crystal & symmetry & theory & film extinction coefficient at 365 nm & n_film(365 nm) \\
\hline
orthorhombic ferric antimonate & Cmmm & r2SCAN+U with the gap of HSE06, with independent particles & 0.01 & 2.43 \\
hexagonal CsO₁₂Se₂V₃ & P6₃ & r2SCAN+U with the gap of HSE06, with independent particles & 0.00 & 2.36 \\
orthorhombic Cu₃Sc₃Zn & Cmcm & r2SCAN, with independent particles & 1.97 & 2.12 \\
Co2FeAl & Fm-3m & r2SCAN, with independent particles & 3.10 & 1.93 \\
orthorhombic HgNaSr & Pnma & r2SCAN+rVV10, with independent particles & 1.73 & 0.41 \\
hexagonal Al₅Cu₅Sc₂ & P-6m2 & r2SCAN, with independent particles & 2.98 & 2.34 \\
tetragonal BiFe₂O & I4₁/amd & r2SCAN, with independent particles & 2.82 & 1.38 \\
orthorhombic GeNV₃ & Cmcm & r2SCAN, with independent particles & 2.34 & 2.51 \\
orthorhombic BRuTa & Pmma & r2SCAN, with independent particles & 3.16 & 3.61 \\
Pr2CdO2 & I4/mmm & r2SCAN, with independent particles & 0.54 & 2.09 \\
tetragonal Ba₃NiO₅ & I4/mcm & r2SCAN, with independent particles & 0.26 & 1.98 \\
orthorhombic LiO₅V₂ & Pmn2₁ & r2SCAN+U with the gap of HSE06, with independent particles & 0.04 & 1.91 \\
Ba2BiIrO6 & R-3 & r2SCAN with the gap of HSE06, with independent particles & 0.26 & 2.95 \\
rhombohedral HNV₂ & R-3m & r2SCAN, with independent particles & 3.79 & 2.48 \\
tetragonal Se₄Ti₅ & I4/m & r2SCAN, with independent particles & 1.57 & 2.06 \\
triclinic O₁₃P₂V₄ & P1 & r2SCAN+U with the gap of HSE06, with independent particles & 0.39 & 2.41 \\
Hf4CN & I41md & r2SCAN, with independent particles & 1.73 & 2.57 \\
Fe13Zn3 & Amm2 & r2SCAN, with independent particles & 2.70 & 2.40 \\
cubic Hf₃N₄Zr & Pm-3m & r2SCAN, with independent particles & 0.89 & 0.58 \\
orthorhombic AgCu₆ & Immm & r2SCAN, with independent particles & 2.22 & 1.31 \\
monoclinic O₆PSrV & P2₁/c & r2SCAN with the gap of HSE06, with independent particles & 0.00 & 2.09 \\
Bi16O25 & I-42m & r2SCAN with the gap of HSE06, with independent particles & 0.25 & 2.76 \\
MgFeGe & P4/nmm & r2SCAN, with independent particles & 2.32 & 2.88 \\
tetragonal GeSc₄Se₃ & I4/mmm & r2SCAN, with independent particles & 1.63 & 2.27 \\
rhombohedral Na₅Pd₂Tl₅ & R-3m & r2SCAN, with independent particles & 2.27 & 1.38 \\
orthorhombic GaGe₂Mg₆ & Immm & r2SCAN, with independent particles & 4.25 & 2.85 \\
tetragonal Cu₂Gd₂Sn & P4/mbm & r2SCAN, with independent particles & 2.31 & 2.50 \\
half-Heusler MgPdSb & - & r2SCAN, with independent particles & 2.09 & 3.52 \\
TiS2 & P-3m1 & r2SCAN with the gap of HSE06, with independent particles & 0.96 & 2.13 \\
tetragonal BaPd₂Sb₂ & P4/nmm & r2SCAN, with independent particles & 1.81 & 2.32 \\
orthorhombic IrLaSr & Pnma & r2SCAN, with independent particles & 2.24 & 2.67 \\
La2NiTiO6 & P21/m & r2SCAN+U with the gap of HSE06, with independent particles & 0.00 & 2.42 \\